Compound  System  Method  Remark  Result
the reaction CH3CC* → CH3C* + C* on Ru(10-11)  -  optB88-vdW//rev-vdW-DF2  not checked against measurements  reaction energy for separately adsorbed reactants and products -0.75 eV
amorphous SiO₂ surface bearing 4.1 OH groups per nm²  reaction [C2F3O2]* + MoO2Cl2 → Cl* + [C2F3O2]MoO2Cl at a full inhibitor layer of CF3COOH (bound by CF3COOH + OH* → C2O2F3* + H2O; 3.4 per nm²), less one molecule per cell,, lateral cell area: 1.45 nm²  ωB97M-V//r²SCAN+rVV10  not checked against measurements; one patch of a glass that a learned potential made; the slab has a lower form  E(adsorbed products) − E(separated reactants) 0.01 eV; overall energy change of reaction from isolated reactants to isolated products 0.53 eV
Langmuir–Hinshelwood step SiH₄* + Cl* → SiH₃* + HCl* on the (110) surface of Mo precovered with 5.3 Cl per nm²  simulation cell of 1.12 nm² in the surface plane  RPBE//rev-vdW-DF2  not checked against measurements; the layer rearranges into a higher form than its reference, and a lower one may exist; it may split as it lands; an adsorbed state may be short-lived  reaction energy for separately adsorbed reactants and products 1.14 eV
clean Si(001)-2×1 with rebonded SB steps  reaction C2H2(g) → C2H2* (addition to dangling bonds; one C atom bonds to each site) at the two atoms of the upper terrace's last dimer (bare Si and bare Si), 4.73 nm² cell  rev-vdW-DF2//r²SCAN+rVV10  not checked against measurements; the steps were kept buckled, though a level form with spins is lower in some methods  energy change on going from the separated reactants to the product -2.74 eV
splitting of COOH* into co-products CO* and OH* on the (111) face of iridium  -  r²SCAN+rVV10//rev-vdW-DF2  not checked against measurements  reaction energy for separately adsorbed reactants and products -0.30 eV
H abstraction from adsorbed cyclopentadiene by the Rh(211) surface to form Cp(ads) and H(ads)  -  optB88-vdW//rev-vdW-DF2  not checked against measurements  reaction energy for separately adsorbed reactants and products -0.23 eV
otherwise H-covered Si(001)-2×1  reaction SnCl4(g) → SnCl3* + Cl* (dissociative adsorption; SnCl3 goes to the Ge atom and Cl to the Si atom) at the two atoms of one dimer (bare Si and bare Ge), 2.36 nm² cell  HSE06-D3(BJ)//r²SCAN+rVV10  not checked against measurements  energy change on going from the separated reactants to the product -3.43 eV
amorphous Al2O3 with 7.2 OH per nm²  reaction [C2F3O2]* + MoO2Cl2 → Cl* + [C2F3O2]MoO2Cl* at a full inhibitor layer of CF3COOH (bound by CF3COOH + OH* → C2O2F3* + H2O; 3.6 per nm²), 1.11 nm² cell  optB88-vdW//r²SCAN+rVV10  not checked against measurements; a chelated product may be lower; one patch of a glass that a learned potential made; other bonds change too; the slab has a lower form  E(adsorbed products) − E(separated reactants) 0.22 eV
amorphous MoO3 with 4.1 OH per nm² (a model of molybdenum's native oxide)  reaction [C2H3O2]* + HfCl4 → Cl* + [C2H3O2]HfCl3* at a full inhibitor layer of acetic acid (bound by AcOH + OH* → C2H3O2* + H2O; 4.1 per nm²), less one molecule per cell,, 1.46 nm² cell  r²SCAN+rVV10  not checked against measurements; a structure isn't fully relaxed; one patch of a glass that a learned potential made; other bonds change too; the reference layer relaxed to a lower form  E(adsorbed products) − E(separated reactants) -1.29 eV